{"compound": "zirconium copper oxide (Zr4CuO2)", "space_group": "Cmcm", "system": "(100)-oriented surface, Zr4CuO2 termination above Zr4CuO2", "method": "r2SCAN", "work function [eV]": 3.08}
{"compound": "stannite Ag2CdSnS4", "system": "point defect F_S", "method": "r2SCAN+rVV10 with HSE06 band edges", "ε(1+/1−) − E_v [eV]": 1.03, "E_c − ε(1+/1−) [eV]": 0.28}
{"compound": "zinc blende boron nitride", "system": "(H_i + O_N) complex", "method": "HSE06", "ε(2+/0) − E_v [eV]": 2.47, "E_c − ε(2+/0) [eV]": 3.33}
{"compound": "wurtzite-stannite Cu2CdSiSe4", "system": "point defect Cr_Cu", "method": "HSE06", "ε(1+/0) − E_v [eV]": 0.74, "E_c − ε(1+/0) [eV]": 0.83}
{"compound": "L12 Ni3Pt", "space_group": "Pm-3m", "system": "(111)-oriented surface, Ni3Pt termination above Ni3Pt", "method": "r2SCAN", "outward relaxation of surface Pt atoms relative to the slab center [Å]": 0.01, "outward relaxation of surface Ni atoms relative to the slab center [Å]": -0.03}
{"compound": "germanium disulphide (GeS2)", "space_group": "P2_1/c", "method": "r2SCAN+rVV10", "calculated band gap energy E_g of the free-standing monolayer [eV]": 2.97}
{"compound": "ZnGa2SiAs4", "space_group": "I-42m", "system": "point defect Cr_Zn", "method": "HSE06", "ε(1+/0) − E_v [eV]": 0.14, "E_c − ε(1+/0) [eV]": 1.54, "ε(0/1−) − E_v [eV]": 1.19, "E_c − ε(0/1−) [eV]": 0.49}
{"compound": "brannerite-type magnesium metavanadate", "space_group": "C2/m", "system": "point defect Mg_V", "method": "HSE06", "ε(2−/3−) − E_v [eV]": 3.21, "E_c − ε(2−/3−) [eV]": 0.95}
{"compound": "Cu2CdSnTe4", "space_group": "I-42m", "system": "Sb on Sn's site", "method": "r2SCAN+rVV10 with HSE06 band edges", "ε(1+/0) − E_v [eV]": 0.36, "E_c − ε(1+/0) [eV]": 0.34}
{"compound": "intermetallic PdPt2", "space_group": "I4/mmm", "system": "(001)-oriented surface, Pd termination above Pt", "method": "r2SCAN", "work function [eV]": 5.02}
{"compound": "Ruddlesden-Popper Sr2TiO4", "space_group": "I4/mmm", "system": "interstitial O", "method": "r2SCAN with HSE06 band edges", "ε(1+/0) − E_v [eV]": 0.94, "E_c − ε(1+/0) [eV]": 2.58, "ε(0/2−) − E_v [eV]": 2.45, "E_c − ε(0/2−) [eV]": 1.07}
{"compound": "CuN3", "space_group": "I41/amd", "system": "(110) surface, ending in N over CuN", "method": "r2SCAN+rVV10", "outward relaxation of surface N atoms relative to the slab center [Å]": -0.04}
{"compound": "ordered In0.75Al0.25As", "space_group": "P-43m", "system": "point defect As_Al", "method": "DD-RSH-CAM", "ε(2+/1+) − E_v [eV]": 0.56, "E_c − ε(2+/1+) [eV]": 0.59, "ε(1+/0) − E_v [eV]": 0.89, "E_c − ε(1+/0) [eV]": 0.26}
{"compound": "monoclinic zirconium(IV) oxide", "space_group": "P2_1/c", "system": "(Mg_Zr + Ge_Zr) complex", "method": "HSE06", "remark": "the host may rearrange around Ge_Zr–Mg_Zr(0); shallow levels aren't counted", "q_max (most positive stable charge) [e]": 0}
{"compound": "Y6Bi5Se", "space_group": "C2/m", "system": "(10-1) surface, ending in Y6Bi5Se over Y6Bi5Se", "method": "r2SCAN+rVV10", "direction-averaged surface stress (tensile positive) [N/m]": 1.3}
{"compound": "lanthanum rhodium copper germanide (La2Rh2CuGe3)", "space_group": "Amm2", "system": "(001)-oriented surface, half a plane of La termination above Ge and Cu", "method": "r2SCAN", "work function [eV]": 2.26}